First-principles data

We ran DFT (r2SCAN) on the (10-10) surface of HfN (P63/mmc) (5.4 Å film) and found that its surface energy is 2.12 J/m2.